Computed values

Lu-Ni compound LuNi2 (Fd-3m), lattice fixed to that of ScNi2; AM05; DOS within ~0.2 eV of EF: 0.541 states/eV per atom; largest atomic spin magnetic moment: 0.000 μB
CrB-type niobium monoboride, under biaxial strain of +1.5% in the (001) plane; rSCAN; DOS within ~0.2 eV of EF: 0.246 states/eV per atom; average Fermi velocity: 5.869 10⁵ m/s; energy relative to the unstrained structure: 8.753 meV per atom; direction-averaged in-plane stress σip (positive for tension): 8.114 GPa
La-Co-Ga compound La2Co2Ga (R-3m); DFT-r2SCAN; DOS within ~0.2 eV of EF: 1.230 states/eV per atom
Pu-Ru compound PuRu (Pm-3m), +2.4% [110] uniaxial strain; DFT (LDA) (remark: doubtful); DOS within ~0.2 eV of EF: 2.545 states/eV per atom; average Fermi velocity: 1.618 10⁵ m/s; spin polarization around the Fermi energy: 80.66 %; largest atomic spin magnetic moment: 4.413 μB
iridium palladium germanide IrPd2Ge4 (P-1); DFT-PBEsol (remark: doubtful: it relaxed to a cell whose proportions differ from the given one's by over 8%); DOS within ~0.2 eV of EF: 0.302 states/eV per atom
W-Mo compound W4Mo3 (R-3m); r2SCAN-L; DOS within ~0.2 eV of EF: 0.498 states/eV per atom
Mn-Co-Ga compound MnCo5Ga2 (I4/mmm), under biaxial strain of -2% in the (110) plane; DFT-r2SCAN; DOS within ~0.2 eV of EF: 0.330 states/eV per atom; spin polarization around the Fermi energy: 19.23 %; largest atomic spin magnetic moment: 3.301 μB
ScTi2As (Cmcm), on the lattice of ScZr2As; OFR2; DOS within ~0.2 eV of EF: 1.280 states/eV per atom